First-principles data

Q: What does r2SCAN+rVV10 give for the reaction B-O + NH3 → B-NH2 + H-O of one molecule with one B-O bond in borosilicate glass with a 4:15 molar ratio of boron to silicon (model composition Si$_{30}$B$_{8}$O$_{72}$) (mean over 3 typical bonds) (remark: this method missed its lab check on reaction energies; the glass is a bond-switching model)?
A: The energy change on reaction, starting from the free gas and the gas-free glass (negative when favoured) is 0.19 eV.

Q: What does optB88-vdW//rev-vdW-DF2 give for the reaction CH$_{2}$CHCCH* + O* → CHCHCCH* + OH* on the Mo(110) surface (remark: not checked against measurements)?
A: The energy of reaction with all species adsorbed separately is 0.79 eV.

Q: What does GGA-PBEsol give for Zn at the Σ11 (113)[1-10] symmetric tilt grain boundary in fcc Ir (1.17 solute atoms per nm²) (remark: the same calculation in r2SCAN missed its lab check)?
A: The segregation energy at the most favorable segregation site, referenced to the lowest-energy bulk Ir site (negative means segregation is favorable) is -0.26 eV.

Q: What does r²SCAN give for a Si vacancy in Si$_{2}$W (I4/mmm)?
A: The defect relaxation volume (225-site supercell) is -2.3 Å^3 and the shortest vacancy–Si distance is 2.43 angstrom.